Calculated properties

Calculations on a neutral Se vacancy in WMo3S6Se2 (Imm2) (24-atom cell) with LDA yield a calculated largest gap near EF of 0.387 eV and a calculated HOMO-LUMO gap of 0.387 eV.
With HSE06, we obtain for an ultrathin sheet of In₄S₅Br (middle dopant–dopant configuration) a calculated largest gap near EF of 2.131 eV and a calculated HOMO-LUMO gap of 0.198 eV.
With HSE06+D3(BJ), we obtain for a neutral I interstitial in Ca2PbI6 (P-31m) (27-atom cell) a calculated largest gap near EF of 2.100 eV and a calculated HOMO-LUMO gap of 0.000 eV.
With r2SCAN+rVV10, we obtain for magnesium at the indium position in cubic Fr₂AgInCl₆ (No. 225) (substituted fraction x = 1/4) a calculated largest gap near EF of 1.852 eV and a calculated HOMO-LUMO gap of 0.000 eV.